Calculated properties

r2SCAN+SOC predicts that the (010) surface of Tl5BiTe4 (C2/m) (9.0 Å film) (remark: doubtful: it includes the strain energy of another functional's geometry) has a surface energy σ of 0.22 J/m². r2SCAN+SOC gives a (010) slab of ScBiS2 (C2/c) (thickness t = 3.6 Å) (remark: doubtful: it includes the strain energy of another functional's geometry) a surface energy σ of 0.48 J/m². N12 predicts that the (101) surface of V8Sn (I4/mmm) (5.8 Å film) (remark: doubtful: it includes the strain energy of another functional's geometry) has a surface energy σ of 2.40 J/m². DFT-HSE06 predicts that a (110) slab of ScAu2Zn (Fm-3m) (thickness t = 4.6 Å) (remark: doubtful: it includes the strain energy of another functional's geometry) has a surface energy σ of 1.04 J/m².